Calculated properties

CuC5N2H5I (P-1, no. 2); r2SCAN+rVV10; main component V_zz of the EFG tensor at Cu -5.29 ×10²¹ V/m²; quadrupole asymmetry parameter for copper 0.28; size of the Cu NMR quadrupolar coupling C_Q 28.1 MHz; highest Cu NQR frequency 14.3 MHz; main component V_zz of the EFG tensor at I 26.8 ×10²¹ V/m²; quadrupole asymmetry parameter for iodine 0.39
CsMnSe2 (C2/c, no. 15); r2SCAN+rVV10; elastic modulus c46 -0.8 GPa